DFT results

clean Ru(0001) surface versus an a-HfO2 surface with 6.7 OH groups per nm², initial uptake of Hf(NO3)4 with no inhibitor, precursor at 10 Pa
functional: transition-state theory on r2SCAN+rVV10 (no better than guessing on published processes)
remark: this method missed its lab check on sticking probabilities; first steps on ideal surfaces, not a film's selectivity; one patch of a glass that a learned potential made; this approach missed its lab check on selectivity; uptake on HfO2 may be too high; uptake on Ru(0001) may be too high
log10 of the relative uptake rate on Ru(0001) versus HfO2 at 150 °C: 0.0
log10 of the relative uptake rate on Ru(0001) versus HfO2 at 250 °C: 0.0
log10 of the relative uptake rate on Ru(0001) versus HfO2 at 350 °C: 0.0